| formula | case | theory | remark | result |
|---|---|---|---|---|
| hydroxylated m-HfO₂(001) slab carrying 7.6 bridging OH groups per square nanometre | reaction O-H* + O-SiH2(NEt2)* → (O)2SiH2* + HNEt2 (later ligand exchange; following O-H* + SiH2(NEt2)2 → O-SiH2(NEt2)* + HNEt2; the grafted Si is bonded to one O of the surface), 1.06 nm² cell | HSE06-D3(BJ)//r2SCAN+rVV10 | r2SCAN+rVV10 missed its lab check on barriers | activation barrier 0.90 eV; reverse barrier (from the adsorbed products) 1.61 eV |
| ligand redistribution Nb(C₂H₅)F₄(g) + Zn(C₂H₅)₂(g) → Nb(C₂H₅)₂F₃(g) + Zn(C₂H₅)F(g) | - | PW6B95-D3(BJ)//ωB97X-D3(BJ) | not checked against measurements | reaction enthalpy at 298 K 39.1 kJ/mol |
| SiO₂(101) (α-cristobalite, 4.9 single silanols/nm²) | band of the Al-C stretch of CH3 bonded to Al (mixed with the antisymmetric Al-O stretch of O bonded to two Al and C; one mode per cell) at the reacting site after the step O-SiMe3* + [AlMe2(OiPr)]2 → O-Al2Me3(OiPr)2* + SiMe4 (earlier: SiMe3(NMe2) binds at O-H and loses NMe2 as HNMe2), 1.6 nm² cell | rev-vdW-DF2 | not checked against measurements; the product may have lower forms; less sure, as it couples to atoms that were held | infrared intensity (per cell, field normal to the surface) 1.8 km/mol |
| decomposition of adsorbed CoH(PF₃)₄ to adsorbed Co(PF₃)₄ and adsorbed H on silicon-terminated CoSi₂(111) with 6.1 preadsorbed silicon atoms per square nanometer | 1.49 nm² cell | RPBE//rev-vdW-DF2 | this method puts whole depositions too far uphill; the surface itself rearranges | reaction energy (each species adsorbed separately) -0.89 eV |